1. MgCdZn₄S₆ [R3m, rhombohedral]: MACE-MPA-0 (machine-learned potential) single-crystal elastic constant C44 20.64 GPa, Hill-averaged Poisson ratio 0.324, longitudinal sound velocity vl (polycrystalline) 5.061 km s⁻¹, polycrystalline transverse sound velocity 2.582 km s⁻¹, Debye temperature from elastic constants 309.0 K
2. SnGe₃O₈ [Immm, orthorhombic], uniaxially strained by +2.4% along [010], zero transverse strain: PBE+D3 electron band mass 0.18 m₀
3. Ge₃SSeTe [P3m1, trigonal]: PBEsol theoretical direct gap Eg,dir 0.361 eV
4. Sc2O3 [P6/mmm], on the lattice of Y2O3: LDA theoretical direct gap Eg,dir 1.500 eV [measured: unstrained Sc2O3 (Ia-3): band gap 6.0 eV (approximate)]
5. In₂GaAlO₆ [P6̄m2, hexagonal]: BLYP (remark: doubtful: it includes the strain energy of another functional's geometry) ΔHf -1.95 eV atom⁻¹
6. Hf₄VN₅ [R3̄m, rhombohedral]: PET-OMat-S (machine-learned potential) single-crystal elastic constant C44 171.4 GPa, Hill-averaged Poisson ratio 0.265, longitudinal sound velocity vl (polycrystalline) 5.865 km s⁻¹, polycrystalline transverse sound velocity 3.314 km s⁻¹, Debye temperature from elastic constants 491.2 K
7. W4SeTe7 [Pm], -1.5% biaxial strain in the (001) plane: PBE+D3(BJ) ΔE vs. the undeformed cell 5.285 meV/atom, average of the two in-plane principal stresses (tension taken as positive) -2.499 GPa
8. Mn₆FeNi₇ [P4/mmm, tetragonal]: WC net magnetization 2.13 μ_B/atom
9. PbSi₃ [P4̄m2, tetragonal]: revPBE DOS within ~0.2 eV of EF 0.052 states/eV per atom
10. Ga2AlNP2 [Imm2], at 20 GPa: PBE mean atomic volume 14.7 Å³/atom
11. Ti₂HgN₂ [P4mm, tetragonal], at a pressure of 10 GPa: PBEsol mean atomic volume 14.6 Å³/atom
12. rock-salt ZrC [Fm-3m]: PBE compression modulus 223 GPa [measured: bulk modulus 206 GPa (298 K)]